Simulation summary

We ran r²SCAN+rVV10 on amorphous Si77Ca23 oxynitride with 18% N (remark: a learned potential made the glass; this method failed its lab check; its conductivities tend to be low) and found that its Allen-Feldman thermal conductivity (100 K) is 0.427 W/(m K), its Allen-Feldman thermal conductivity (150 K) is 0.602 W/(m K), its Allen-Feldman thermal conductivity (200 K) is 0.723 W/(m K), its Allen-Feldman thermal conductivity (250 K) is 0.811 W/(m K), its Allen-Feldman thermal conductivity (400 K) is 0.964 W/(m K) and its Allen-Feldman thermal conductivity (500 K) is 1.02 W/(m K).